First-principles data

| Crystal | Symmetry | Case | Functional | Remark | Result |
|---|---|---|---|---|---|
| Al$_4$Sb$_3$As | P-43m | - | r²SCAN+rVV10 with HSE06 band edges | - | p-type doping limit above the VBM -0.45 eV; n-type Fermi-level limit below the conduction band edge -0.44 eV |
| BaCa$_2$MgSi$_2$O$_8$ | P-3 | (0001) surface plane, terminated by half a plane of BaO$_2$ over Si, from the bulk band edges | HSE | - | ionization potential (IP) 6.9 eV |
| Zr$_8$Pd$_3$Zn | P4/mmm | (001) surface plane, terminated by half a plane of Pd over Zr, Zr, Pd, Zr, Zr and Zn | r²SCAN | - | E$_{surf}$ 1.7 J/m2 |
| D024 ZrPd$_3$ | - | dilute-limit Y incorporation | r²SCAN | it replaces Zr | solution energy at the solubility limit -0.20 eV; ΔV 3.8 Å³ per solute atom |